rubidium zirconium tin telluride (Rb$_{2}$ZrSnTe$_{4}$) (space group C2/c, No. 15)
functional: TASK
theoretical E$_{g}$: 1.9 eV

InTiTaO6 (space group P42nm)
functional: hybrid DFT (HSE06)
theoretical E$_{g}$: 3.9 eV

SrGeF$_{4}$ (space group P4/nmm, No. 129)
functional: DD-r²SCANH with spin-orbit coupling
theoretical E$_{g}$: 7.2 eV

KNaTiO3 (space group I4mm)
functional: DFT (r2SCAN)
theoretical E$_{g}$: 2.4 eV

calcium imide (CaNH) (space group R3m, No. 160)
functional: hybrid DFT (HSE06)
theoretical E$_{g}$: 3.1 eV

strontium gallium tin oxide (SrGa$_{2}$SnO$_{6}$) (space group C2/m, No. 12)
functional: hybrid DFT (HSE06)
theoretical E$_{g}$: 4.9 eV

ordered K$_{1.5}$Na$_{0.5}$PO$_{3}$F (space group P$\bar{3}$m1, No. 164)
functional: hybrid DFT (HSE06)
theoretical E$_{g}$: 6.6 eV

rubidium platinum sulfide (RbPt$_{2}$S$_{3}$) (space group R$\bar{3}$m, No. 166)
functional: hybrid DFT (HSE06)
theoretical E$_{g}$: 2.2 eV

lithium hafnium bromide (Li$_{2}$HfBr$_{6}$) (space group C2/m, No. 12)
functional: DD-r²SCANH with spin-orbit coupling
theoretical E$_{g}$: 5.2 eV

potassium zinc tin selenide (K$_{2}$ZnSn$_{2}$Se$_{6}$) (space group P4/ncc, No. 130)
functional: hybrid DFT (HSE06)
theoretical E$_{g}$: 2.5 eV
lab value: K2ZnSn2Se6 (tetragonal): band gap = 1.71 eV

VTa$_{2}$SiC (space group Cmcm, No. 63)
functional: DFT (r2SCAN)
theoretical E$_{g}$: 0.0 eV

BiSbO2I2 (space group Cm)
functional: hybrid DFT (HSE06)
theoretical E$_{g}$: 2.2 eV